First-principles data

When oxygen as an interstitial impurity at the asymmetric 35.4° Σ27 boundary (1 -4 1)∥(-11 -4 5) of bcc molybdenum (87 sites prescreened with a machine-learned potential, this one at rank 64 from the most stable, 0.79 solute atoms per square nanometre) is calculated with PBEsol (remark: not checked against measurements; the solute changed the boundary's structure), the segregation energy from its most stable site in bulk Mo (negative if bound) is -1.42 eV.